{"compound": "BaY2Ge3O10", "space_group": "P21/m", "system": "at 300 K", "method": "DFT (r2SCAN)", "third- to second-order force ratio F3/F2 in percent at classical thermal displacements": 16, "four-phonon share of heat-carrying phonon scattering in per cent": 10, "wave-like tunneling share of κL in percent": 14}
{"compound": "LiSr2Fe2N3", "space_group": "C2/c, No. 15", "system": "evaluated at temperature T = 300 K", "method": "DFT (r2SCAN)", "third- to second-order force ratio F3/F2 in percent at classical thermal displacements": 19, "four-phonon share of heat-carrying phonon scattering in per cent": 5, "wave-like tunneling share of κL in percent": 4}
{"compound": "ZnMnScS4", "space_group": "Imma, No. 74", "system": "evaluated at temperature T = 600 K", "method": "DFT (r2SCAN)", "third- to second-order force ratio F3/F2 in percent at classical thermal displacements": 29, "four-phonon share of heat-carrying phonon scattering in per cent": 14, "wave-like tunneling share of κL in percent": 15}
{"compound": "SrAgP", "space_group": "P63/mmc, No. 194", "system": "evaluated at temperature T = 300 K", "method": "DFT (r2SCAN)", "third- to second-order force ratio F3/F2 in percent at classical thermal displacements": 21, "four-phonon share of heat-carrying phonon scattering in per cent": 17, "wave-like tunneling share of κL in percent": 2}
{"compound": "stibnite antimony trisulfide", "system": "evaluated at temperature T = 300 K", "method": "r2SCAN+rVV10", "third- to second-order force ratio F3/F2 in percent at classical thermal displacements": 17, "four-phonon share of heat-carrying phonon scattering in per cent": 14, "wave-like tunneling share of κL in percent": 20}
{"compound": "chromium monogermanide", "space_group": "P213, No. 198", "system": "evaluated at temperature T = 600 K", "method": "DFT (r2SCAN)", "third- to second-order force ratio F3/F2 in percent at classical thermal displacements": 29, "four-phonon share of heat-carrying phonon scattering in per cent": 12, "wave-like tunneling share of κL in percent": 12}
{"compound": "CdBeTe2", "space_group": "Cm, No. 8", "system": "evaluated at temperature T = 600 K", "method": "r2SCAN+rVV10", "third- to second-order force ratio F3/F2 in percent at classical thermal displacements": 29, "four-phonon share of heat-carrying phonon scattering in per cent": 23, "wave-like tunneling share of κL in percent": 4}
{"compound": "Hg2GeO4", "space_group": "Fddd", "system": "at 600 K", "method": "r2SCAN+rVV10", "third- to second-order force ratio F3/F2 in percent at classical thermal displacements": 25, "four-phonon share of heat-carrying phonon scattering in per cent": 26, "wave-like tunneling share of κL in percent": 25}
{"compound": "δ-germanium disulfide", "space_group": "I41/acd, No. 142", "system": "evaluated at temperature T = 300 K", "method": "r2SCAN+rVV10", "third- to second-order force ratio F3/F2 in percent at classical thermal displacements": 16, "four-phonon share of heat-carrying phonon scattering in per cent": 10, "wave-like tunneling share of κL in percent": 11}
{"compound": "erbium ruthenate pyrochlore", "system": "evaluated at temperature T = 300 K", "method": "DFT (r2SCAN)", "third- to second-order force ratio F3/F2 in percent at classical thermal displacements": 14, "four-phonon share of heat-carrying phonon scattering in per cent": 11, "wave-like tunneling share of κL in percent": 11}
{"compound": "Ba3PtSe2", "space_group": "Immm", "system": "at 300 K", "method": "r2SCAN+rVV10", "third- to second-order force ratio F3/F2 in percent at classical thermal displacements": 20, "four-phonon share of heat-carrying phonon scattering in per cent": 12, "wave-like tunneling share of κL in percent": 3}
{"compound": "CdBeS2", "space_group": "P-4m2, No. 115", "system": "evaluated at temperature T = 600 K", "method": "DFT (r2SCAN)", "third- to second-order force ratio F3/F2 in percent at classical thermal displacements": 26, "four-phonon share of heat-carrying phonon scattering in per cent": 16, "wave-like tunneling share of κL in percent": 3}
{"compound": "Cu6MnTaSe8", "space_group": "F-43m, No. 216", "system": "evaluated at temperature T = 300 K", "method": "DFT (r2SCAN)", "third- to second-order force ratio F3/F2 in percent at classical thermal displacements": 21, "four-phonon share of heat-carrying phonon scattering in per cent": 17, "wave-like tunneling share of κL in percent": 2}
{"compound": "Na2Ca3Br8", "space_group": "C2/m, No. 12", "system": "evaluated at temperature T = 300 K", "method": "r2SCAN+rVV10", "third- to second-order force ratio F3/F2 in percent at classical thermal displacements": 28, "four-phonon share of heat-carrying phonon scattering in per cent": 25, "wave-like tunneling share of κL in percent": 22}
{"compound": "Li4Al3Si3O12Cl", "space_group": "P-43n", "system": "at 600 K", "method": "DFT (r2SCAN)", "third- to second-order force ratio F3/F2 in percent at classical thermal displacements": 20, "four-phonon share of heat-carrying phonon scattering in per cent": 16, "wave-like tunneling share of κL in percent": 22}
{"compound": "orthorhombic lithium magnesium nitride", "system": "evaluated at temperature T = 600 K", "method": "DFT (r2SCAN)", "third- to second-order force ratio F3/F2 in percent at classical thermal displacements": 21, "four-phonon share of heat-carrying phonon scattering in per cent": 16, "wave-like tunneling share of κL in percent": 21}
{"compound": "Sr2CoRhO6", "space_group": "C2/m, No. 12", "system": "evaluated at temperature T = 300 K", "method": "r2SCAN+U", "third- to second-order force ratio F3/F2 in percent at classical thermal displacements": 17, "four-phonon share of heat-carrying phonon scattering in per cent": 14, "wave-like tunneling share of κL in percent": 14}
{"compound": "SiSe2", "space_group": "P21/c", "system": "at 600 K", "method": "r2SCAN+rVV10", "third- to second-order force ratio F3/F2 in percent at classical thermal displacements": 23, "four-phonon share of heat-carrying phonon scattering in per cent": 17, "wave-like tunneling share of κL in percent": 10}
{"compound": "Be2SeS", "space_group": "P-4m2", "system": "at 600 K", "method": "DFT (r2SCAN)", "third- to second-order force ratio F3/F2 in percent at classical thermal displacements": 22, "four-phonon share of heat-carrying phonon scattering in per cent": 11, "wave-like tunneling share of κL in percent": 0.00}
{"compound": "SrZrSi2O7", "space_group": "C2, No. 5", "system": "evaluated at temperature T = 600 K", "method": "DFT (r2SCAN)", "third- to second-order force ratio F3/F2 in percent at classical thermal displacements": 19, "four-phonon share of heat-carrying phonon scattering in per cent": 22, "wave-like tunneling share of κL in percent": 28}
{"compound": "SrWON2", "space_group": "Pca21, No. 29", "system": "evaluated at temperature T = 600 K", "method": "DFT (r2SCAN)", "third- to second-order force ratio F3/F2 in percent at classical thermal displacements": 19, "four-phonon share of heat-carrying phonon scattering in per cent": 12, "wave-like tunneling share of κL in percent": 22}
{"compound": "CaY2Te4", "space_group": "Imma, No. 74", "system": "evaluated at temperature T = 300 K", "method": "r2SCAN+rVV10", "third- to second-order force ratio F3/F2 in percent at classical thermal displacements": 20, "four-phonon share of heat-carrying phonon scattering in per cent": 6, "wave-like tunneling share of κL in percent": 4}
{"compound": "AgCr4SnSe8", "space_group": "F-43m, No. 216", "system": "evaluated at temperature T = 300 K", "method": "DFT (r2SCAN)", "third- to second-order force ratio F3/F2 in percent at classical thermal displacements": 19, "four-phonon share of heat-carrying phonon scattering in per cent": 7, "wave-like tunneling share of κL in percent": 5}
{"compound": "Ca2Hf3O8", "space_group": "C2/m, No. 12", "system": "evaluated at temperature T = 300 K", "method": "DFT (r2SCAN)", "third- to second-order force ratio F3/F2 in percent at classical thermal displacements": 15, "four-phonon share of heat-carrying phonon scattering in per cent": 4, "wave-like tunneling share of κL in percent": 4}